otherwise H-covered Si(001)-2×1, reaction BH2* + H* → BH* + H2(g) (elimination from an adsorbed fragment; the group's H leaves with the other site's H) at neighbouring atoms of two dimers in one row (Si-BH2 and Si-H), 2.36 nm² cell by r²SCAN+rVV10 (remark: not checked against measurements) → overall reaction energy, products separated 1.07 eV
reaction Ir(cod)(Cp)* → Ir(Cp)* + cod* on Ir(100), cod: 1,5-cyclooctadiene by RPBE//rev-vdW-DF2 (remark: this method puts whole depositions too far uphill) → reaction energy with each species adsorbed separately -2.58 eV
CH3CHCH2NCH3* → CH3CHCHNCH3* + H* on Al/Cu-terminated θ-CuAl2(101) by rev-vdW-DF2 (remark: not checked against measurements; the surface itself rearranges) → reaction energy with each species adsorbed separately 0.16 eV
phosphosilicate glass with one P to eight Si (modelled as Si32P4O74), reaction P=O + HCl → P(Cl)-OH of one molecule with one P=O bond, at one 1.45 Å bond picked as typical, with the attacked P bonded to O at 1.45, O at 1.57, O at 1.58 and O at 1.58 Å, and the double bond's O to 1 P by PBE0-D3(BJ) on r²SCAN+rVV10 geometries (remark: the same calculation in r2SCAN+rVV10 missed its lab check on reaction energies; the glass is a bond-switching model) → Δ_rE relative to the infinitely separated molecule and glass, negative if exoergic 0.84 eV
H-terminated Ge(001)-(2×1), reaction GeH3SiH3(g) + H* → GeH3* + SiH4(g) (exchange with a surface group; the two bonds swap partners) at a surface Sn atom next to Ge, A = 2.56 nm² per surface cell by rev-vdW-DF2//r²SCAN+rVV10 (remark: not checked against measurements; the path's product lies well above the lowest) → reaction energy ΔE, separated reactants → separated products 0.39 eV, energy of the adsorbed products relative to the separated reactants, before desorption 0.25 eV, product desorption energy 0.14 eV
the reaction Si3H8* → SiH3SiH2SiH2* + H* on Ni/Si-terminated NiSi(111) precovered with 1.9 acac per nm², 1.54 nm² cell, acac: acetylacetonate by r²SCAN+rVV10//rev-vdW-DF2 (remark: not checked against measurements; an adsorbed state may be short-lived) → reaction energy with each species adsorbed separately -1.40 eV
reaction Hf(NH3)CpCl3* → Hf(NH2)CpCl3* + H* on Hf/N-terminated HfN(100) by optB88-vdW//rev-vdW-DF2 (remark: this method puts whole depositions too far uphill; an adsorbate's ring lies on the surface, and has nearly left its metal) → reaction energy with each species adsorbed separately -0.73 eV
dissociation of adsorbed HCOOH into adsorbed HCOO and H on PF3-precovered Rh(111) (3.0 PF3 per nm²), in-plane cell area 1.01 nm² by RPBE//rev-vdW-DF2 (remark: not checked against measurements) → reaction energy with each species adsorbed separately -0.37 eV
BH3(a) → BH2(a) + H(a) on the Mo(110) surface with a preadsorbed oxygen density of 10.7 atoms/nm², in-plane cell area 1.12 nm² by optB88-vdW//rev-vdW-DF2 (remark: not checked against measurements; the layer rearranges into a higher form than its reference, and a lower one may exist; the layer rearranges into a lower form than its reference; the layer has a lower arrangement that the search missed) → reaction energy with each species adsorbed separately -0.14 eV
elementary step Al(CH2CHCH2)I* + * → Al(CH2CHCH2)* + I* on Ni2Al3(10-11) with Al termination by RPBE//rev-vdW-DF2 (remark: this method puts whole depositions too far uphill) → reaction energy with each species adsorbed separately -0.13 eV
otherwise adsorbate-free InP(110) surface, reaction H2(g) + Cl* → H* + HCl(g) (exchange with a surface group; the molecule's H atom bonds to the surface group's Cl atom, and the rest of the molecule stays on the surface) at a surface In atom, adjacent P-H group, surface supercell of 1.47 nm² by RPBE//r²SCAN+rVV10 (remark: not checked against measurements) → reaction energy ΔE, separated reactants → separated products 0.99 eV
methylated silica glass (SiCOH) with equal numbers of methyl groups and Si atoms (simulation cell Si22C22O33H66), reaction Si-CH3 + H2S → Si-SH + CH4 of one molecule with one Si-CH3 bond, representative Si–C bond (1.84 Å), attacked Si bonded to O at 1.63, 1.63 and 1.63 Å and to C at 1.84 Å, leaving C with 3 H and 1 Si at 111°, 111° and 111° to the bond by r²SCAN on r²SCAN+rVV10 geometries (remark: the same calculation in r2SCAN+rVV10 missed its lab check on reaction energies; the glass is a bond-switching model) → reaction energy E_rxn (w.r.t. the isolated molecule and bare glass, by-product outgassed, negative if downhill) -0.63 eV
InGaZnO4 in non-crystalline form, reaction Zn-O + HBr → Zn-Br + H-O of one molecule with one Zn-O bond, one site picked for a low TS, d(Zn–O) = 2.05 Å, CN(attacked Zn) = 4 O, CN(leaving O) = 2 Ga + 2 Zn, angles to the bond at O = 99°, 113°, 126° by r²SCAN+rVV10 (remark: this method missed its lab check on reaction energies; a learned potential made the glass; other bonds change too; the search is unsure in glasses with a metal; the molecule falls apart with no barrier) → Δ_rE relative to the infinitely separated molecule and glass, negative if exoergic -0.20 eV
SiO2 (amorphous, Si:OH = 6:1, model formula Si36O75H6), reaction Si-O + CH3OH → Si-OCH3 + H-O of one molecule with one Si-O bond, for one representative 1.61 Å Si–O bond, attacked Si coordinated by 4 O, leaving O by 2 Si, Si–O–Si angle 156° by r²SCAN on r²SCAN+rVV10 geometries (remark: the same calculation in r2SCAN+rVV10 missed its lab check on reaction energies; the glass is a bond-switching model) → Δ_rE relative to the infinitely separated molecule and glass, negative if exoergic 1.03 eV
Ge(100)-(2×1):H with one H per dimer atom, etch step (*Ge)GeF3 → *GeF + GeF2(g) (GeF2 leaving; once the site has reacted with 2 HF), simulation cell of 1.28 nm² by r²SCAN+rVV10 (remark: this method missed its lab check on desorption; may include the relief of strain in an etched pit) → reaction energy (products separated) 1.23 eV
β-Si3N4(0001) with 6.0 NH2 and 6.0 NH per nm², reaction N-H* + SiMe2Cl2 → N-SiMe2Cl* + HCl (first ligand exchange), 1.50 nm² cell by rev-vdW-DF2//r²SCAN+rVV10 (remark: not checked against measurements; other bonds change too) → overall reaction energy ΔE (isolated reactants → isolated products) 0.07 eV, reaction energy ΔE_r before product desorption, referenced to the separated reactants -0.94 eV, gaseous product desorption energy 1.01 eV